| crystal | system | theory | remark | ¹⁷O quadrupolar coupling constant C_Q [MHz] |
|---|---|---|---|---|
| a-InZnO (In:Zn = 1:5) | O atom (bonded to 1 In and 3 Zn; 3.83 Å from the defect) at an O vacancy (charge 0; the missing O was bonded to 2 In and 2 Zn; nearest metals In at 1.5 Å, Zn at 2.0 Å, In at 2.5 Å, Zn at 2.5 Å and Zn at 3.3 Å) | LAK on r2SCAN geometries | such values missed their lab check; a learned potential made the glass; includes a lasting rearrangement of the glass | -1.24 |